Simulation summary

Si3GeSn2 (I-4m2), (100) slab, H-passivated thin film, t = 8.3 Å / GGA-PBE / calculated band gap 0.88 eV
HfZr2TiSe8 (P2/m), two-dimensional structure, 2L / rev-vdW-DF2 / work function 5.55 eV
MnNi2Ge2 (Cmcm) / GGA-PBEsol / density of states within about 0.2 eV of the Fermi level 0.439 states/eV per atom / spin polarisation near the Fermi level 6.62 % / largest spin moment on one atom 3.440 μB
ZnO (P42/mnm), neutral Zn vacancy, under +3% of biaxial strain in the (001) plane, 32-atom cell / BLYP+D3(BJ) (remark: doubtful: the moment doesn't fit the electron count, so bands are partly filled on this k-mesh) / net spin moment of the cell 1.698 μB / largest spin moment on one atom 0.270 μB
Ru3Co4 (C2/m), (100) slab, film 4.1 angstroms in thickness / LDA / mean distance to the nearest neighbour 2.351 Å / distance between the film's outermost nuclei 3.160 Å / shortest distance between two atoms 2.333 Å
rock-salt lead sulfide, (001) slab, film 17.7 angstroms in thickness / GGA-PBEsol / ionization potential 4.40 eV [experiment: PbS (Fm-3m): ionisation energy 5 eV (photoemission threshold)]
WMoTe4 (P-6m2), Nb substituting for W, 1 in 4 / rev-vdW-DF2 / calculated widest gap near the Fermi level 0.507 eV / calculated gap between filled and empty levels 0.000 eV
FeRu2Co3Ni6 (Cm) / GGA-PBEsol / magnetic moment 0.82 μB/atom